## CsPO2 in P3121
DFT (PBEsol) results
elastic Debye temperature: 182.7 K

## Nb3Zr2W3 in Immm, constrained to the Nb3V2W3 lattice
DFT (PBEsol) results
elastic Debye temperature: 329.5 K

## In8Bi2AsP3 in Pm
DFT (PBEsol) results
elastic Debye temperature: 189.9 K

## EuNiGa6 in P4/mmm
hybrid DFT (HSE06) results
elastic Debye temperature: 300.2 K

## Sn3GeSi8 in Cm
PET-OMat-S (machine-learned potential) results
elastic Debye temperature: 317.1 K

## MoAgPt in Cmmm
DFT (PBEsol) results
elastic Debye temperature: 323.7 K

## GeN in Pnnm
DFT (PBEsol) results
elastic Debye temperature: 456.2 K

## Sc2PSe in Pmmn, constrained to the Sc2AsSe lattice
DFT (PBEsol) results
elastic Debye temperature: 445.2 K

## AgAlGeO4 in I-4, I-4-type order, 33% pairs of dissimilar atoms
MACE-MPA-0 (machine-learned potential) results
elastic Debye temperature: 303.7 K

## K2CaTa2O7 in I4/mmm
DFT-LDA results
elastic Debye temperature: 453.2 K

## PtPd2Sn in P4/mmm
PET-MAD-S 1.6 (machine-learned potential) results
elastic Debye temperature: 266.4 K

## Cs2La2SSe3 in P3m1
DFT (r2SCAN) results
elastic Debye temperature: 202.8 K

## Zn3STe2 in P3m1
GAM results
elastic Debye temperature: 228.9 K

## Ga5P2AsSb2 in Imm2
PET-OMAD-S (machine-learned potential) results
elastic Debye temperature: 297.8 K

## Mg2Zn2S3Se in Cmm2
DFT (PBEsol) results
elastic Debye temperature: 312.3 K

## Ga2Al5As7 in R3m
PET-OMat-S (machine-learned potential) results
elastic Debye temperature: 362.8 K